First-principles data

| formula | symmetry | system | functional | result |
|---|---|---|---|---|
| As₆La₅Y | C2/m, no. 12 | - | DFT (LDA) | density of states within about 0.4 eV of the Fermi energy 0.168 states/eV per atom |
| Li₂MgO₄Ti | I4̄m2, no. 119 | Ti_Mg⁰ center, simulation box of 40 atoms | DFT-HSE06 | theoretical widest DOS gap near the Fermi level EF 3.725 eV; theoretical occupied-unoccupied gap 0.000 eV |
| (111)-oriented Br₆K₂V surface | Fm3̄m, no. 225 | t_film = 5.9 Å | r2SCAN+SOC | surface energy σ 0.07 J/m2 |
| (111)-oriented fluorite-type radium fluoride surface | - | t_film = 11.0 Å | HISS | ionization energy 9.19 eV |